Formula; Symmetry; Functional; Formation energy from the elements [eV/atom]
Co3P; I-4; r2SCAN; -0.26
CeNi2Al; P6_3/mmc; r2SCAN; -0.49
Ta3Ni4Si4; Immm; PBE; -0.58
ThV2O6; Cmmm; r2SCAN; -3.11